## interstitial O near the a-Al2O3/a-InGa3Zn2O8 interface, 5.8 Å into the amorphous InGa3Zn2O8 from interface 1, bonded to 1 O at charge +2, bonded to 1 Ga + 2 In + 1 Zn at charge -2, Fermi level at the VBM of amorphous InGa3Zn2O8, against O2 molecules
DFT-HSE06 results
remark: one site in one model; not checked against measurements
formation energy (charge +2): -1.17 eV
formation energy (charge +1): -0.23 eV